Calculated properties

C₁₂H₁₈N₄O₆U (space group No. 2)
functional: r2SCAN+rVV10
bulk modulus: 15 GPa

HfZr₈ (space group No. 191)
functional: r²SCAN
bulk modulus: 100 GPa

YCuSn2 (space group P4/nmm)
functional: r²SCAN
bulk modulus: 70 GPa

CaNi₂Zn₁₀ (space group No. 69)
functional: r²SCAN
bulk modulus: 94 GPa